Simulation summary

Mg3NiIr2 (Cmmm) by DFT (r2SCAN) -> Ir quadrupolar coupling magnitude 78.6 MHz, highest Ir NQR frequency 39.5 MHz
Au2O7Se2 (Pba2, #32), 197Au Mössbauer spectrum by r2SCAN+rVV10 -> quadrupole splitting (QS) at the Au site -0.55 mm/s, electric field gradient Vzz at Au -4.82 ×10²¹ V/m², EFG asymmetry (Au) 0.68
AuCl8Hg2K (P-1, #2), 197Au Mössbauer spectrum by r2SCAN+rVV10 -> quadrupole splitting (QS) at the Au site -0.67 mm/s, electric field gradient Vzz at Au -5.85 ×10²¹ V/m², EFG asymmetry (Au) 0.72
monoclinic Bi2Se3O10(100)/t-HfO2(100) heterointerface by r2SCAN+rVV10 with HSE06 band edges (remark: this method missed its lab check) -> valence-band edge of Bi2Se3O10 above that of HfO2 -0.13 eV, conduction-band edge of Bi2Se3O10 above that of HfO2 -1.99 eV
GeOSc (P4/nmm, #129) by DFT (r2SCAN) -> T_lum (film thickness 10 nm) 33 %
B2Rh5Sc2Ti (P4/mbm, #127), neutral missing Sc atom, Sc-rich chemical potentials by DFT (r2SCAN) (remark: ends as Ti on Sc's site beside a vacancy of Ti) -> ΔM_tot 0.0 μ_B
Pd2PtV (P2_1/m, #11) by DFT (r2SCAN) -> Néel temperature 225 K, Curie–Weiss temperature -140 K, largest spin-wave velocity 67 km s⁻¹
ClCs2I5Tc (I4mm, #107) by r2SCAN + SOC -> magnetocrystalline anisotropy energy per unit volume 0.93 MJ/m³, E_MCA 2.1 meV per magnetic atom
cubic silicon(100) grown on silica(101) (P4_32_12) by r2SCAN+rVV10 -> work of separation W_sep 1.71 J m⁻², potential step due to the interface dipole 0.20 eV
MgMn3Se4 (Pmn21) by r2SCAN+rVV10 -> √⟨u²⟩ per Cartesian component for Mg at 298 K 0.135 angstrom, √⟨u²⟩ per Cartesian component for Mn at 298 K 0.134 angstrom, √⟨u²⟩ per Cartesian component for Se at 298 K 0.125 angstrom
AgCu2SbSe4 (I-42m, #121) by HSE06 + SOC -> intrinsic thermopower at room temperature -358 μV/K, intrinsic thermopower at 600 K -172 μV/K, intrinsic thermopower at 900 K -95 μV/K
4H-AlN by DFT (r2SCAN) (remark: signs depend on the cell's orientation) -> r13 0.53 pm/V, r51 0.42 pm/V
Cs6Au4H (P4/mnc), 197Au Mössbauer spectrum by DFT (r2SCAN) -> quadrupole splitting (QS) at the Au site -1.69 mm/s, electric field gradient Vzz at Au -15.3 ×10²¹ V/m², EFG asymmetry (Au) 0.49
Ir2Zn2Ga (P4/mbm) by DFT (r2SCAN) -> electric field gradient Vzz at Ir -0.67 ×10²¹ V/m², EFG asymmetry (Ir) 0.73, Ir quadrupolar coupling magnitude 13.2 MHz, highest Ir NQR frequency 7.14 MHz
cubic copper(I) bromide (100)/tetragonal zinc tin arsenide (100) heterointerface, lattice match 3 by r2SCAN+rVV10 with dielectric-dependent hybrid r2SCAN band edges (remark: not checked against measurements) -> valence-band edge of CuBr above that of ZnSnAs2 -0.50 eV, conduction-band edge of CuBr above that of ZnSnAs2 1.55 eV
FeNi5Pt2 (I4/mmm, #139) by r2SCAN + SOC -> magnetocrystalline anisotropy energy per unit volume -1.19 MJ/m³, E_MCA -0.12 meV per magnetic atom
CoNi2Sc4 (R-3m, #166) by r2SCAN + SOC -> magnetocrystalline anisotropy energy per unit volume 0.012 MJ/m³, E_MCA 0.0094 meV per magnetic atom
GdNb2O6 (P-1) by DFT (r2SCAN) -> ΔEf -3.1 eV atom⁻¹
Au4BiY (F-43m, #216), 197Au Mössbauer spectrum by DFT (r2SCAN) -> quadrupole splitting (QS) at the Au site -2.42 mm/s, electric field gradient Vzz at Au -22.8 ×10²¹ V/m², EFG asymmetry (Au) 0.00
BLi3N2 (P2_1/c, #14), B self-interstitial, at the defect's most favorable μ limit by r2SCAN with HSE06 band edges (remark: further charges may be stable) -> formation energy at the VBM for charge state +3 -3.32 eV, formation energy at the VBM for charge state +2 -0.81 eV, formation energy at the VBM for charge state +1 1.09 eV, formation energy at the VBM for charge state 0 3.99 eV, formation energy at the VBM for charge state -1 6.95 eV, formation energy at the VBM for charge state -2 10.86 eV
orthorhombic ruthenium diantimonide (010)/rhombohedral Bi2Te2Se(0001) heterointerface by r2SCAN+rVV10 with HSE06 band edges (remark: this method missed its lab check) -> valence-band edge of RuSb2 above that of Bi2Te2Se 0.24 eV, conduction-band edge of RuSb2 above that of Bi2Te2Se 0.52 eV
Bi3OsO7 (P21), 189Os Mössbauer spectrum by DFT (r2SCAN) -> quadrupole coupling eQV_zz at the Os site -4.58 mm/s, electric field gradient Vzz at Os -6.44 ×10²¹ V/m², EFG asymmetry (Os) 0.25
ordered AgAlTe0.5Se1.5 (C2, #5) by r2SCAN+rVV10 -> square root of the a-axis mean-square displacement of Ag at 298 K 0.183 angstrom, square root of the b-axis mean-square displacement of Ag at 298 K 0.187 angstrom, r.m.s. amplitude of thermal vibration of Ag along the c-axis at T = 298 K 0.173 angstrom, square root of the a-axis mean-square displacement of Al at 298 K 0.112 angstrom, square root of the b-axis mean-square displacement of Al at 298 K 0.114 angstrom, r.m.s. amplitude of thermal vibration of Al along the c-axis at T = 298 K 0.115 angstrom
RhS3Sb (Pnma, #62), Rh on the Sb site by hybrid DFT (HSE06) -> acceptor ionization energy (0/1−) 0.42 eV, charge-state transition level (0/1−) under the CBM 0.83 eV, charge-state transition level (1−/2−) referenced to the VBM 1.02 eV, charge-state transition level (1−/2−) under the CBM 0.22 eV